Simulation summary

We ran ωB97M-V/SMD//B3LYP-D4 on the reaction of the OH⁻ anion with TaO(OH)2–OTaO(OH)2 (model compound for Ta2O5) that cleaves the Ta–O linkage in water (microsolvated by 4 additional H2O, c(etchant) = 1 mol/L, bond hydrolysis) (remark: this method missed its lab check; includes the metal's uptake of water; the metal may hold too few waters; forms with a further bridge, which can be much lower, were left out) and found that its electronic energy of the reactant complex relative to the separated reactants is -231.2 kJ/mol, its electronic energy of the transition state relative to the separated reactants (Ta-O breaks) is -181.3 kJ/mol and its electronic energy of the product complex relative to the separated reactants is -190.5 kJ/mol.
When a Ru atom (in HORu; bonded to O, and to 2 O of the surface) of the adsorbed product of the step O-Ru(EtCp)* + H2O + H2O → O-Ru(OH)* + EtCpH + H2O (earlier: Ru(EtCp)(dmpd) binds at O-H and loses dmpd as Hdmpd; dmpd = 2,4-dimethylpentadienyl) on α-cristobalite SiO2(101) slab with single (Q3) silanols at a coverage of 4.9 nm⁻² (adsorbed at a surface density of 0.61 × 10¹⁴ per cm²) is calculated with HSE06 ΔSCF on r²SCAN+rVV10 geometries (remark: its lab check passed, but had no case like this; its calibration, in a metal, may not carry over; the product may have lower forms; less sure, as electrons probably drifted into a level that the hole pulls down; about the mean of a spin-split line; functionals disagree widely; less sure for a transition metal in a compound), the core-level Ru 3d5/2 binding energy (from the vacuum level of the adsorbate-free surface, calibrated to one measured line) is 289.43 eV.
When a tetragonal P4mm KNbO3(001) slab between two Ir-terminated IrAl(001) contacts held at the same potential (16 cation-plane slab terminated by NbO2 at the bottom and KO at the top, IrAl electrodes (CsCl structure type) strained in-plane to the film, abrupt interfaces, single domain, P up (away from the bottom interface)) is calculated with r²SCAN+rVV10 (remark: not checked against measurements; the electrode is strained by up to 6.1%; carriers spilled into the film in r2SCAN+rVV10, so barriers and fields reflect a pinned band edge, not the interface), the out-of-plane polarization in the film's middle as a share of the bulk's is 88 %.
We ran r²SCAN+rVV10 on the reaction MoO2Cl* → MoO2* + Cl* (further dissociation; following MoO2Cl2 → MoO2Cl* + Cl*; the grafted Mo is bonded to one Si of the surface) on uncovered Si(100)-p(2×2) with buckled surface dimers (1.18 nm² simulation cell) (remark: not checked against measurements; its electronic state is in doubt) and found that its reaction energy (to the product, at the best site found) is -0.13 eV.
When wurtzite GaN containing 25 at.% chromium relative to total cations (zero external stress, single Ga36Cr12N48 SQS cell, concerted ferroelectric switching via layered hexagonal geometry) is calculated with HSE06 on r²SCAN+rVV10 geometries (remark: a structure has almost no gap, so the k-mesh may be too coarse; an electronic state is unsure), the computed band gap (at the transition state) is 1.53 eV.
When Ni hopping between interstitial positions in Ti2AlC [P63/mmc] is calculated with DFT-r2SCAN (remark: not checked against measurements), the migration barrier (within the (001) plane) is 0.69 eV, the upper bound on the migration barrier (in all three dimensions) is 5.90 eV and the solution energy at the highest saddle (against bulk Ni) is 0.65 eV.
When an O atom (bonded to 3 In; 3.45 Å from the defect) at interstitial H (charge -1; as H on metal; nearest metals Zn at 1.6 Å, In at 1.9 Å, Ga at 2.8 Å, In at 2.9 Å and Ga at 3.0 Å) in amorphous In-Ga-Zn oxide (In:Ga:Zn = 4:1:1) is calculated with DFT-r2SCAN (remark: such values missed their lab check; a learned potential made the glass; usually not the lowest form at this charge; includes a lasting rearrangement of the glass), the quadrupole coupling C_Q of ¹⁷O is 5.85 MHz and the field-gradient asymmetry η is 0.44.
We ran DFT-HSE06 on an interstitial Al atom in zircon-type hafnium orthosilicate (in the lowest-energy configuration along its migration path) (remark: a rival form or path lies close; not checked against measurements) and found that its lowest principal value of the elastic dipole (positive if it expands the crystal) (charge +1, Fermi level at the valence band top) is 15.0 eV, its middle principal value of the elastic dipole (positive if it expands the crystal) (charge +1, Fermi level at the valence band top) is 16.6 eV and its highest principal value of the elastic dipole (positive if it expands the crystal) (charge +1, Fermi level at the valence band top) is 24.8 eV.
We ran DFT-r2SCAN on S at a Σ = 7 (0001) twist boundary in hcp Ru (solute at its minimum-energy site, area per solute 1.33 nm²) and found that its shortest S-Ru distance from the solute is 2.31 Å, its Bader charge of the S solute is -0.56 e and its Voronoi volume of the S solute is 13.3 Å³.
We ran r²SCAN+rVV10 on the reaction O-GaEt2* + H2O → O-GaEt(OH)* + C2H6 (co-reactant's ligand exchange; following O-H* + GaEt3 → O-GaEt2* + C2H6; the grafted Ga is bonded to one O and one OH of the surface) on hydroxylated α-Al2O3(0001), with 15.3 bridging OH per nm² (1.37 nm² cell) and found that its zero-point correction to the activation barrier (from the adsorbed state) is -0.10 eV, its zero-point correction to the transition-state energy (relative to the separated reactants) is -0.01 eV and its zero-point correction to the reaction energy (from the separated reactants to the separated products) is 0.07 eV.
We ran transition-state theory on r²SCAN+rVV10 on the reaction Ti-O + NH3 → Ti-NH2 + H-O of one molecule with one Ti-O bond in vitreous TiSi2O6 (for one representative 1.93 Å Ti–O bond, attacked Ti coordinated by 5 O, leaving O by 3 Ti, at 92° and 128° to the breaking bond) (remark: not checked against measurements; a learned potential made the glass; other bonds change too; includes the molecule's move from another atom, where it may react more easily; no tunnelling or back reaction) and found that its log10 of the prefactor in s⁻¹ (including the zero-point term, 25 °C) is 13.9, its log10 of the prefactor in s⁻¹ (including the zero-point term, 400 °C) is 13.2 and its log10 of the prefactor in s⁻¹ (including the zero-point term, 900 °C) is 13.0.
When B on Ga's site next to interstitial F in wurtzite GaN [P63mc] (charge 0, C1 but nearly Cs symmetry, local vibrational mode: the 5th highest of 7, in a phonon gap) is calculated with DFT-r2SCAN (remark: its lab check passed, but had no case like this), the harmonic wavenumber is 471 cm-1 and the harmonic wavenumber (¹⁰B in place of ¹¹B at the defect's B) is 474 cm-1.
We ran PW6B95-D3(BJ)//ωB97X-D3(BJ) on the reactant complex of the gas-phase oxidative addition Ru(Me-amd)2(CO) + CH3OH → RuH(Me-amd)2(CH3O)(CO) (singlet; Me-amd: N,N'-dimethylacetamidinate) (remark: not checked against measurements) and found that its enthalpy at 298 K relative to the separated reactants is -76.5 kJ/mol.
We ran DFT-r2SCAN on a Ga atom (bonded to 4 O; 3.49 Å from the defect) at interstitial H (charge -1; as H on metal; nearest metals Ga at 1.8 Å, Zn at 1.8 Å, Zn at 2.8 Å, In at 2.9 Å and Ga at 3.1 Å) in amorphous In-Ga-Zn oxide (In:Ga:Zn = 1:3:2) (remark: not checked against measurements; a learned potential made the glass; usually not the lowest form at this charge; without the cell's charged background, about 0.2 eV higher per unit of positive charge; with the core hole its sign may differ) and found that its initial-state Ga 1s binding-energy shift (relative to its element's mean in the defect-free film) is 0.20 eV and its initial-state Ga 1s binding-energy shift (relative to the same atom without the defect) is 0.06 eV.
When an O atom (neighbours Ga at 1.88 Å (which has 4 O), Ga at 1.90 Å (4 O), Ga at 1.93 Å (4 O); 3.81 Å from the defect) at an O vacancy (charge +2; the missing O was bonded to 3 Ga; nearest metals Ga at 1.7 Å, Ga at 2.1 Å, Ga at 2.2 Å, Ga at 2.5 Å and Ga at 3.3 Å) in a-In-Ga-O (cation ratio In:Ga = 1:5) is calculated with LAK with a full core hole on r²SCAN geometries (remark: such values missed their lab check; a learned potential made the glass), the shift of the onset of the O K-edge absorption (relative to the same atom without the defect) is 0.67 eV and the shift of the centroid of the O K-edge absorption (relative to the same atom without the defect) is -0.24 eV.
When Bi diffusion via vacancies in aluminum [Fm-3m] (substitutional on the Al site, paired with V_Al) is calculated with optB86b-vdW on r²SCAN geometries (remark: not checked against measurements), the migration barrier (in all three dimensions) is 0.59 eV, the top of the highest hop in which the guest moves (above the lowest guest-vacancy pair) is 0.21 eV and the solute-vacancy binding energy (positive if they attract) is 0.45 eV.
When Al(CH3CH(CH2)CH3)2(dmap) adsorbed on Al-terminated Ni2Al3(10-11) (dmap: 1-dimethylamino-2-propoxide) is calculated with rev-vdW-DF2, the shortest bond from adsorbate Al to surface Al is 2.72 Å, the shortest bond from adsorbate O to surface Al is 1.88 Å, the shortest bond from adsorbate N to surface Al is 2.23 Å, the Al-C bond length within the adsorbate is 2.02 Å, the longest C-C bond length within the adsorbate is 1.54 Å and the Al-O bond length within the adsorbate is 1.93 Å.
When an O vacancy with 2 N in place of 2 O beside it near the interface of amorphous ZrO2 on amorphous Al2O3 (0.1 Å into the amorphous Al2O3 from interface 1) is calculated with DFT-HSE06 (remark: one site in one model; involves a charge at which two N have bonded as N2 or its anion), the net spin moment (charge state +4) is 0.00 μB.
We ran HSE06 + one-dimensional multiphonon theory on an oxygen–hafnium divacancy (Va(O)–Va(Hf)) in baddeleyite-type hafnia (O site in a shell of 3 Hf, mean radius 2.08 Å, charge states -1 and -2 with net moments of 1 μB and 0 μB respectively) (remark: one charge is never the lowest (negative U); the carrier changes its orbital on the way; the host also self-traps holes; from an extrapolated curve; near or past the s-wave limit, so it only shows fast capture; such values missed their lab check badly, and real capture can be far faster) and found that its direct multiphonon capture cross-section at 300 K (hole capture at charge -2) is 3.3e-13 cm², its direct multiphonon capture cross-section at 150 K (hole capture at charge -2) is 7.3e-13 cm², its direct multiphonon capture cross-section at 450 K (hole capture at charge -2) is 2e-13 cm², its direct multiphonon capture coefficient at 300 K (hole capture at charge -2) is 2.2e-06 cm³/s and its activation energy of the capture cross-section near 300 K (hole capture at charge -2) is -0.03 eV.
When a Ga atom (bonded to 5 O at 1.86 to 2.09 Å) in a-In-Ga-O (cation ratio In:Ga = 2:1) (defect-free, melt-quenched sample 6) is calculated with HSE06 on r²SCAN geometries (remark: such values missed their lab check; a learned potential made the glass; the sign means little, as η is near 1), the quadrupole coupling C_Q of ⁷¹Ga is -10.8 MHz.
When gaseous WH(GeH3)Cp2 is calculated with ωB97X-D3(BJ), the dipole moment is 3.96 D.
We ran transition-state theory on PBE0-D3(BJ) on r²SCAN+rVV10 geometries on one triplet O2 molecule in vitreous Y2O3 (remark: not checked against measurements; a learned potential made the glass; the search can miss sites where the gas takes an electron or reacts; for the intact gas, which may also react with the glass; may be too low, as a cell with no path isn't counted; uncertain by an order of magnitude or more; a real film may be far more permeable; in some cells the gas reacts beyond the saddle, or the gas is partly an ion, which semilocal DFT favours, or some of the gas's spin passes to the glass, or a lower path may be missing, or the top is approximate, as no saddle converged, or counted from a lower form of the glass, or one of the path's saddles is unconfirmed, so the barrier may be too low, or the barrier is only a lower bound for its path) and found that its log10 of the permeability in mol/(m s Pa) (dilute gas, 25 °C, median over 3 cells) is -67.4, its log10 of the permeability in mol/(m s Pa) (dilute gas, 200 °C, median over 3 cells) is -48.4 and its log10 of the permeability in mol/(m s Pa) (dilute gas, 400 °C, median over 3 cells) is -38.8.
We ran r²SCAN on HSE06 geometries on vanadium at the Ga position in monoclinic gallium(III) oxide (charge +1, spin 1/2, on the Ga site with 6 O at a mean 2.00 Å, about Cs symmetry, nucleus: Ga with 4 O at 1.82 to 1.87 Å, 3.32 Å from the atom with the most spin, mean of 2 alike) and found that its quadrupole coupling eQVzz/h of ⁶⁹Ga is 17.0 MHz and its net spin on the atom (in its Voronoi cell) is 0.005 electrons.
We ran LAK ΔSCF on r²SCAN geometries on an In atom (with a share of the trapped electrons; neighbours O at 2.16, 2.17 and 2.19 Å; H at 1.91 Å; nearest metal In at 2.91 Å; 1.56 Å from the defect) at an O vacancy with one H 2.5 Å away (charge -1; as H on metal; the missing O was bonded to 4 In; the metals nearest to the vacant site are In at 1.6 Å, In at 1.9 Å, In at 2.4 Å, In at 2.6 Å and Zn at 3.6 Å) in amorphous In-Zn oxide (In:Zn = 2:1) (remark: not checked against measurements; a learned potential made the glass; it may ionize in a larger cell; metals trap two of the electrons, and in HSE06 such forms are almost never as stable as charge +1; without the cell's charged background, about 0.2 eV higher per unit of positive charge) and found that its core-level In 3d binding-energy shift (relative to its element's mean in the defect-free film) is -0.46 eV.